First-principles data

Within r2SCAN+rVV10, CsRbTlSb (Imm2, #44) is found to have a zz component of the Cs electric-field-gradient tensor in its principal axis system of 8.05 ×10²¹ V/m², a η of the EFG at Cs of 0.15, a size of the Cs NMR quadrupolar coupling C$_{Q}$ of 0.668 MHz, a highest ν$_{NQR}$(Cs) of 0.143 MHz, a zz component of the Rb electric-field-gradient tensor in its principal axis system of -1.54 ×10²¹ V/m² and a η of the EFG at Rb of 0.40.
Within r2SCAN+U, CaCoNpO6 (P-31c) is found to have a zz component of the Ca electric-field-gradient tensor in its principal axis system of -1.72 ×10²¹ V/m², a η of the EFG at Ca of 0.00, a size of the Ca NMR quadrupolar coupling C$_{Q}$ of 1.69 MHz, a highest ν$_{NQR}$(Ca) of 0.363 MHz, a zz component of the Co electric-field-gradient tensor in its principal axis system of -2.25 ×10²¹ V/m² and a η of the EFG at Co of 0.00.
Within r2SCAN, Ca6ZrS8 (Fm-3m) is found to have a zz component of the Ca electric-field-gradient tensor in its principal axis system of 0.75 ×10²¹ V/m², a η of the EFG at Ca of 0.31, a size of the Ca NMR quadrupolar coupling C$_{Q}$ of 0.736 MHz, a highest ν$_{NQR}$(Ca) of 0.156 MHz and a zz component of the Zr electric-field-gradient tensor in its principal axis system of 0.00 ×10²¹ V/m².
Nb2Co3Zn (P63/mmc) was studied in r2SCAN, where its zz component of the Nb electric-field-gradient tensor in its principal axis system equals -3.13 ×10²¹ V/m², its η of the EFG at Nb equals 0.00, its size of the Nb NMR quadrupolar coupling C$_{Q}$ equals 24.3 MHz, its highest ν$_{NQR}$(Nb) equals 4.04 MHz, its zz component of the Co electric-field-gradient tensor in its principal axis system equals -1.44 ×10²¹ V/m² and its η of the EFG at Co equals 0.54.